Calculations on Ag2Cu3 (R-3m) with EAM (force field) yield a shear modulus (Hill average) of 47.76 GPa, a Young's modulus (Hill average) of 128.9 GPa, an elastic constant C11 of 244.4 GPa, an elastic constant C12 of 118.3 GPa, an elastic constant C13 of 90.64 GPa and an elastic constant C33 of 204.6 GPa. With OFR2, we obtain for Rh2 Sn1 Y1 (I4/mmm) a density of states within about 0.4 eV of the Fermi level of 0.469 states/eV per atom.